Calculated properties

Within LDA, Ca4Ru4BC3 (I4mm) (remark: doubtful: it includes the strain energy of another functional's geometry) is found to have an energy of mixing from CaRuB and CaRuC in the P4/nmm structure of -11.14 meV/atom.

Ca2Ru2BC (P4mm) was studied in WC (remark: doubtful: it includes the strain energy of another functional's geometry), where its energy of mixing from CaRuB and CaRuC in the P4/nmm structure equals -4.403 meV/atom.

Within SCAN, Ca4Ru4B3C (I4mm) (remark: doubtful: it includes the strain energy of another functional's geometry) is found to have an energy of mixing from CaRuB and CaRuC in the P4/nmm structure of -6.111 meV/atom.